Computed values

Within DFT-LDA, the (001) surface of AuCuSn2 in Pnnm (4.3 Å film) is found to have a work function Φ of 4.6 eV. An atomically thin sheet of Ga1 In1 S2 in P63mc (2-layer stack) was studied in PBE+D3 (remark: doubtful), where its ionization potential equals 6.3 eV. Within DFT (PBEsol), Hf5CP2N2 in Cm is found to have an electronic density of states near the Fermi level (within about 0.4 eV) of 0.319 states/eV per atom. Within LAK, the (010) surface of AgCuS in Cmcm (13.7 Å film) (remark: doubtful: it includes the strain energy of another functional's geometry) is found to have a surface energy γ of 0.4 J m⁻².